formula  symmetry  functional  crystallographic density D$_{x}$ [g cm⁻³]  formation energy ΔE$_{cp}$ relative to the most competing phases [meV per atom]  energy of cohesion [eV per atom]
cubic GdGa$_{15}$As$_{16}$  #217  r²SCAN  5.31  73  3.35